First-principles data

[GGA-PBEsol] ordered Si₀.₅Ge₂.₅N₄ in Pm, #6, Al-for-Ge substitution (Al_{Ge}) (site 3 of 5), substitution level 1/10 (remark: doubtful: the moment doesn't fit the electron count, so bands are partly filled on this k-mesh): net spin magnetisation per cell = 0.572 Bohr magnetons, max. atomic spin moment ms = 0.131 Bohr magnetons
[GGA-PBE] rock-salt KCl in Fm-3m, neutral K interstitial, 32-atom cell (remark: doubtful: the moment doesn't fit the electron count, so bands are partly filled on this k-mesh): net spin magnetisation per cell = 0.744 Bohr magnetons, max. atomic spin moment ms = 0.009 Bohr magnetons
[r²SCAN] AlB₂P₃ in Cmc2₁, #36, Hg-for-Al substitution (Hg_{Al}), substitution level 1/12 (remark: doubtful): net spin magnetisation per cell = 0.252 Bohr magnetons, max. atomic spin moment ms = 0.022 Bohr magnetons
[r²SCAN] HLaO in P4/nmm, #129, As-for-O substitution (As_{O}), substitution level 1/8 (remark: doubtful): net spin magnetisation per cell = 1 Bohr magnetons
[GGA-PBE] ordered Cd₀.₅Zn₀.₅O in P3m1, #156, Ag-for-Cd substitution (Ag_{Cd}), substitution level 1/9: net spin magnetisation per cell = 1.073 Bohr magnetons, max. atomic spin moment ms = 0.289 Bohr magnetons
[r²SCAN] monoclinic rubidium tantalate in C2/m, #12, N-for-O substitution (N_{O}) (site 2 of 4), doped with 8.33% nitrogen: net spin magnetisation per cell = 1 Bohr magnetons, max. atomic spin moment ms = 0.537 Bohr magnetons
[RPBE] CaClF in P6₃/mmc, #194, neutral missing F atom (v_{F}), 24-site supercell: net spin magnetisation per cell = 0.999 Bohr magnetons, max. atomic spin moment ms = 0.079 Bohr magnetons
[PBE0] ordered Si₀.₅Ge₀.₅ in P3m1, #156, In-for-Si substitution (In_{Si}) (site 2 of 4), substitution level 1/16 (remark: doubtful): net spin magnetisation per cell = 0.000 Bohr magnetons, max. atomic spin moment ms = 0.000 Bohr magnetons
[GGA-PBEsol] ordered Hf₀.₂₅Zr₀.₂₅Ti₀.₅O₂ in Pm, #6, Sb-for-Ti substitution (Sb_{Ti}) (site 2 of 2), substitution level 1/4: net spin magnetisation per cell = 1 Bohr magnetons, max. atomic spin moment ms = 0.139 Bohr magnetons
[r²SCAN] H₂KO₃PTe in Cm, #8, Ge-for-P substitution (Ge_{P}), substitution level 1/4: net spin magnetisation per cell = 1.001 Bohr magnetons, max. atomic spin moment ms = 0.156 Bohr magnetons
[DFT-LDA] In2Sc2Cd2O7N in R3m, far pair: net spin magnetisation per cell = 1.998 Bohr magnetons, max. atomic spin moment ms = 0.463 Bohr magnetons
[r2SCAN+D3(BJ)] YScSi2O7 in C2, Al substituting for Si, 1 in 6: net spin magnetisation per cell = 1 Bohr magnetons, max. atomic spin moment ms = 0.543 Bohr magnetons